| Crystal | Symmetry | Functional | Remark | Result |
|---|---|---|---|---|
| BaMnUO6 | P312 | r²SCAN+U | - | mean spins with what they induce (Mn) 3 μB |
| Co4MoTa | F-43m, cubic | DFT (r2SCAN) | - | mean spins with what they induce (Co) 1.89 μB |
| Ag2F8HgRu | P2/m, monoclinic | DFT (r2SCAN) | - | mean spins with what they induce (Ru) 2 μB |
| cubic perovskite F3NiRb | - | r²SCAN+U | - | mean spins with what they induce (Ni) 2 μB |
| AgCa2IrO6 | P1, triclinic | DFT (r2SCAN) | - | mean spins with what they induce (Ag) 0.43 μB; mean spins with what they induce (Ir) 2.28 μB |
| Ba2MnSe5Th | Cmc21, orthorhombic | DFT (r2SCAN) | - | mean spins with what they induce (Mn) 4.94 μB |
| Ba2FeS3 | Pnma, orthorhombic | DFT (r2SCAN) | - | mean spins with what they induce (Fe) 3.92 μB |
| CsInNbCl6 | C2/c | r²SCAN+rVV10 | - | mean spins with what they induce (Nb) 1 μB |
| Cu6O8Y | Fm-3m, cubic | DFT (r2SCAN) | - | mean spins with what they induce (Cu) 0.58 μB |
| TaV2Au2 | I4/mmm | DFT (r2SCAN) | With all its spins parallel, the crystal lies 131 meV per spin above this order in r2SCAN, which is far less than in the model. So its spins don't follow the model, and none of these values can be relied on | mean spins with what they induce (V) 1.77 μB |
| In2Li3NiO6 | C2/m, monoclinic | r²SCAN+U | - | mean spins with what they induce (Ni) 1 μB |
| AgBr6Co2Cs | C2/c, monoclinic | r²SCAN+U+rVV10 | - | mean spins with what they induce (Co) 3 μB |
| Bi3Sc4 | I-43d, cubic | DFT (r2SCAN) | - | mean spins with what they induce (Sc) 0.75 μB |
| C6Cs2FeMnN6 | Fm-3m, cubic | DFT (r2SCAN) | - | mean spins with what they induce (Mn) 5 μB |
| CrMnO6Sr2 | Fm-3m, cubic | DFT (r2SCAN) | - | mean spins with what they induce (Mn) 2.85 μB; mean spins with what they induce (Cr) 1.86 μB |
| F5Fr2Mo | P4/mmm, tetragonal | r²SCAN+U | - | mean spins with what they induce (Mo) 3 μB |